{"formula": "(110)-oriented thortveitite-type Co2As2O7 surface", "case": "5.0 Å thick film", "xc": "HSE06", "magnetization M [μB per atom]": 0.5}
{"formula": "(11-20)-oriented rhombohedral PdNi6 surface", "sg": "R-3m, No. 166", "case": "3.8 Å thick film", "xc": "PBEsol", "magnetization M [μB per atom]": 0.7}